Calculated properties

Task: estimate the r²SCAN result for rhombohedral Ni2PdSi4 [R-3m, #166].
Answer: mass density 5.88 g cm⁻³, ΔE vs. competing phases 23 meV/atom, atomisation energy per atom 5.00 eV per atom and D(EF) 0.24 per eV per atom

Q: What does r2SCAN+U, from the elastic constants give for TiV2O4 [Fd-3m]?
A: The polycrystalline longitudinal sound velocity is 7.69 km/s, the transverse elastic wave velocity vt of the polycrystalline material is 3.84 km/s and the θD from the elastic constants Cij is 576 K.